DFT results

1. reaction Al(CH3)2Cl* → Al(CH3)Cl* + CH3* on Al-terminated θ-CuAl2(001) precovered with 2.2 Me-amd per nm², 1.83 nm² cell, Me-amd: N,N'-dimethylacetamidinate: rev-vdW-DF2 (remark: the layer has a lower arrangement that the search missed; the barrier may be too high, as the path starts above the reactants' lowest state; counts from the reactant's rearranged layer; the top may be too high, as its layer is in a higher form than the reactant's) TS Al···C distance (bond cleavage) 2.66 Å, absolute value of the transition-state imaginary frequency, frozen slab 95 1/cm, net atomic Bader charges summed over the adsorbate in the transition state -0.67 e, ZPE(TS) − ZPE(reactant state) -0.02 eV